Computed values

Within DFT (PBEsol), HfAuCu4 (space group F-43m) (+2% biaxial strain in the (001) plane) is found to have a DOS near E_F (about ±0.2 eV) of 0.529 states/eV per atom, a strain energy per atom of 9.030 meV atom⁻¹ and a mean biaxial stress (tension positive) of 5.164 GPa. Within PBE0, Mg2CdZnTe4 (space group P-4m2) (at 1.5 GPa) is found to have a calculated energy gap of 3.2 eV. Na2MgHgF6 (space group R3) was studied in DFT (PBEsol), where its G_VRH equals 20.68 GPa, its Young's modulus E in the Hill approximation equals 55.67 GPa, its elastic stiffness coefficient c11 equals 95.85 GPa, its elastic stiffness coefficient c12 equals 53.40 GPa and its elastic stiffness coefficient c13 equals 45.50 GPa. Within mBEEF, Sc3SeP2 (space group Immm) is found to have a formation enthalpy of -1.7 eV per atom. Within DFT (r2SCAN), Rb2MgGeTe4 (space group I-42m) (-1.6% biaxial strain in the (100) plane) is found to have a lowest Γ-point phonon frequency excluding acoustic modes (imaginary reported as negative) of 46.49 1/cm. BaCuSn (space group Imm2) (on the lattice of BaAgSn) was studied in DFT (r2SCAN) (remark: doubtful), where its ρ(300 K) equals 100 μΩ-cm. VMn3Sn2C2 (space group P3m1) was studied in DFT (r2SCAN), where its DOS near E_F (about ±0.2 eV) equals 0.420 states/eV per atom, its spin polarisation in the vicinity of the Fermi level equals -37.18 % and its highest spin moment of any atom equals 3.059 μB. HfZnNiAl (space group F-43m) was studied in TPSS, where its formation enthalpy equals -0.4 eV per atom. Ba2N2I (space group C2/c) (on the lattice of Ba2N2Br) was studied in DFT (PBEsol), where its lowest Γ-point phonon frequency excluding acoustic modes (imaginary reported as negative) equals 64.92 1/cm. Within HISS, Li3Cl2At (space group Imm2) is found to have a CBM effective mass of 0.39 m₀. TlNaCdO2 (space group C2/m) was studied in DFT (PBEsol), where its V/N equals 18 Å³/atom. Within hybrid DFT (HSE06), Pb2MgN6C6O6 (space group R-3) is found to have a lowest Γ-point phonon frequency excluding acoustic modes (imaginary reported as negative) of 52.36 1/cm. ZrTi3C4 (space group Cmmm) was studied in hybrid DFT (HSE06), where its calculated energy gap equals 0.0 eV. Within DFT (r2SCAN), TaNbCo3Ag (space group R3m) (on the lattice of TaNbCo3Cu) is found to have an average nearest-neighbour interatomic distance of 2.478 angstrom and a ⟨d_NN⟩ (Ag site, 6-fold coordination) of 2.355 angstrom. Ta2MnRu (space group Fm-3m) was studied in hybrid DFT (HSE06), where its DOS near E_F (about ±0.2 eV) equals 0.373 states/eV per atom, its avg. Fermi velocity v_F equals 5.197 10⁵ m/s, its G_VRH equals 135.6 GPa, its Young's modulus E in the Hill approximation equals 348.3 GPa, its elastic stiffness coefficient c11 equals 481.8 GPa and its elastic stiffness coefficient c12 equals 162.2 GPa. Within DFT (r2SCAN), WNi3 (space group Pm-3n) (remark: without LO-TO splitting) is found to have a highest phonon wavenumber at q = 0 (without LO–TO splitting) of 416 1/cm. Within DFT (r2SCAN), BaAu2HfSe3S (space group P1) is found to have a compression modulus of 27 GPa. Al4AsSb3 (space group P-4m2) (-1% uniaxial strain along [100]) was studied in DFT (LDA), where its strain energy per atom equals 0.743 meV atom⁻¹ and its uniaxial stress (tension positive) equals -0.891 GPa. YAlF6 (space group Fm-3m) (+1.5% biaxial strain in the (001) plane) was studied in DFT (PBEsol), where its lowest Γ-point phonon frequency excluding acoustic modes (imaginary reported as negative) equals 53.25 1/cm, its average electronic part of the relative permittivity equals 1.962, its directionally averaged long-wavelength refractive index equals 1.401 and its linear birefringence (e-ray index minus o-ray index) equals -0.003. Within DFT (r2SCAN), SiSe2F5 (space group C2/m) is found to have a DOS near E_F (about ±0.2 eV) of 0.111 states/eV per atom. Within optB88-vdW, δ-Pd2Al3 (space group P-3m1) (remark: without LO-TO splitting) is found to have a highest phonon wavenumber at q = 0 (without LO–TO splitting) of 318 1/cm. Y2CoGa3 (space group Cm) was studied in PET-OMat-S (machine-learned potential) (remark: without LO-TO splitting), where its highest phonon wavenumber at q = 0 (without LO–TO splitting) equals 217 1/cm. Within DFT (PBEsol), CdAlSbSe (space group R3m) (on the lattice of CdAlSbS) is found to have a lowest Γ-point phonon frequency excluding acoustic modes (imaginary reported as negative) of 33.88 1/cm. Na6OTe2 (space group P-3m1) was studied in r2SCAN+D3(BJ)-ATM, where its formation enthalpy equals -1.2 eV per atom.